Computed values

Crystal  Symmetry  Functional  Result
Ti7SiN8  Fm-3m  DFT (r2SCAN)  imaginary dielectric function ε_2 (interband only) at 3 eV 2.8; imaginary dielectric function ε_2 (interband only) at 5 eV 5.9
ScNiIn2  I4/mmm  DFT (r2SCAN)  imaginary dielectric function ε_2 (interband only) at 3 eV 15; imaginary dielectric function ε_2 (interband only) at 5 eV 7.5
Mg9AgIn2  P4/mmm  DFT (r2SCAN)  imaginary dielectric function ε_2 (interband only) at 0.5 eV 137; imaginary dielectric function ε_2 (interband only) at 0.75 eV 65; imaginary dielectric function ε_2 (interband only) at 1 eV 49; imaginary dielectric function ε_2 (interband only) at 1.25 eV 42; imaginary dielectric function ε_2 (interband only) at 1.5 eV 36; imaginary dielectric function ε_2 (interband only) at 2 eV 12
Ti3WC4  R-3m  DFT (r2SCAN)  imaginary dielectric function ε_2 (interband only) at 0.5 eV 39; imaginary dielectric function ε_2 (interband only) at 0.75 eV 75; imaginary dielectric function ε_2 (interband only) at 1 eV 34; imaginary dielectric function ε_2 (interband only) at 1.25 eV 17; imaginary dielectric function ε_2 (interband only) at 1.5 eV 13; imaginary dielectric function ε_2 (interband only) at 2 eV 12
ThIr3B2  P6/mmm  DFT (r2SCAN)  imaginary dielectric function ε_2 (interband only) at 3 eV 17; imaginary dielectric function ε_2 (interband only) at 5 eV 9.9
Y3RuZn8  R3m  DFT (r2SCAN)  imaginary dielectric function ε_2 (interband only) at 0.5 eV 61; imaginary dielectric function ε_2 (interband only) at 0.75 eV 52; imaginary dielectric function ε_2 (interband only) at 1 eV 40; imaginary dielectric function ε_2 (interband only) at 1.25 eV 39; imaginary dielectric function ε_2 (interband only) at 1.5 eV 26; imaginary dielectric function ε_2 (interband only) at 2 eV 19
Sc4FePt3  P4/mmm  DFT (r2SCAN)  imaginary dielectric function ε_2 (interband only) at 3 eV 5.8; imaginary dielectric function ε_2 (interband only) at 5 eV 15
MgSn2  R-3m  DFT (r2SCAN)  imaginary dielectric function ε_2 (interband only) at 0.5 eV 0.82; imaginary dielectric function ε_2 (interband only) at 0.75 eV 8.3; imaginary dielectric function ε_2 (interband only) at 1 eV 17; imaginary dielectric function ε_2 (interband only) at 1.25 eV 27; imaginary dielectric function ε_2 (interband only) at 1.5 eV 39; imaginary dielectric function ε_2 (interband only) at 2 eV 48
Y2Ni3P4  P-4m2  DFT (r2SCAN)  imaginary dielectric function ε_2 (interband only) at 0.5 eV 24; imaginary dielectric function ε_2 (interband only) at 0.75 eV 25; imaginary dielectric function ε_2 (interband only) at 1 eV 26; imaginary dielectric function ε_2 (interband only) at 1.25 eV 24; imaginary dielectric function ε_2 (interband only) at 1.5 eV 18; imaginary dielectric function ε_2 (interband only) at 2 eV 14
Zr2CrFe3  P63/mmc  DFT (r2SCAN)  imaginary dielectric function ε_2 (interband only) at 3 eV 19; imaginary dielectric function ε_2 (interband only) at 5 eV 9.0
AgAl2  P-3m1  DFT (r2SCAN)  imaginary dielectric function ε_2 (interband only) at 0.5 eV 85; imaginary dielectric function ε_2 (interband only) at 0.75 eV 64; imaginary dielectric function ε_2 (interband only) at 1 eV 43; imaginary dielectric function ε_2 (interband only) at 1.25 eV 45; imaginary dielectric function ε_2 (interband only) at 1.5 eV 47; imaginary dielectric function ε_2 (interband only) at 2 eV 24
LaIr2SnSb  P4/nmm  DFT (r2SCAN)  imaginary dielectric function ε_2 (interband only) at 0.5 eV 42; imaginary dielectric function ε_2 (interband only) at 0.75 eV 32; imaginary dielectric function ε_2 (interband only) at 1 eV 25; imaginary dielectric function ε_2 (interband only) at 1.25 eV 22; imaginary dielectric function ε_2 (interband only) at 1.5 eV 17; imaginary dielectric function ε_2 (interband only) at 2 eV 12